Simulation summary

amorphous Ge21Ga18Te61 | r2SCAN (remark: a learned potential made the glass) | total dielectric constant (electronic + ionic): 18.8
amorphous Zr0.9Si0.1O2 | r2SCAN (remark: a learned potential made the glass) | total dielectric constant (electronic + ionic): 21.5